First-principles data

Compound	Case	Theory	Remark	Total electron-impact ionization cross section at 100 eV [Å²]	Total electron-impact ionization cross section at 200 eV [Å²]	Total electron-impact ionization cross section at 500 eV [Å²]	Total electron-impact ionization cross section at 1000 eV [Å²]
gaseous CH3OO	name: methylperoxyl radical	binary-encounter-Bethe (BEB) theory on G0W0 levels//ωB97X-D3(BJ)	not checked against measurements	6.06	5.17	3.21	1.99
gaseous SiCl3(hfac)	name: trichloro(hexafluoroacetylacetonato)silane	binary-encounter-Bethe (BEB) theory on Hartree-Fock orbitals with an ωB97M-V threshold	not checked against measurements	24.9	21.6	13.6	8.51
gaseous GeBr3I	name: tribromoiodogermane	binary-encounter-Bethe (BEB) theory on G0W0 levels//ωB97X-D3(BJ)	not checked against measurements	19.2	14.1	7.78	4.59
gaseous GaCl3(NCMe)	name: (acetonitrile)trichlorogallium	binary-encounter-Bethe (BEB) theory on G0W0 levels//ωB97X-D3(BJ)	not checked against measurements	18.6	14.9	8.93	5.50
gaseous borazine	-	binary-encounter-Bethe (BEB) theory on G0W0 levels//ωB97X-D3(BJ)	not checked against measurements	12.9	10.3	6.07	3.69
gaseous SbCl5	name: antimony pentachloride	binary-encounter-Bethe (BEB) theory on G0W0 levels//ωB97X-D3(BJ)	not checked against measurements	19.4	14.9	8.43	5.03
gaseous AsClBr2	name: dibromochloroarsine	binary-encounter-Bethe (BEB) theory on G0W0 levels//ωB97X-D3(BJ)	not checked against measurements	14.6	10.9	6.05	3.59
gaseous SiCl3I	name: trichloroiodosilane	binary-encounter-Bethe (BEB) theory on G0W0 levels//ωB97X-D3(BJ)	not checked against measurements	16.7	12.6	7.04	4.19
gaseous AlH3(PH3)	name: trihydrido(phosphine)aluminium	binary-encounter-Bethe (BEB) theory on G0W0 levels//ωB97X-D3(BJ)	not checked against measurements	8.75	6.35	3.47	2.04
gaseous Zn(OAc)2	name: bis(acetato)zinc	binary-encounter-Bethe (BEB) theory on G0W0 levels//ωB97X-D3(BJ)	not checked against measurements	17.6	15.4	9.97	6.32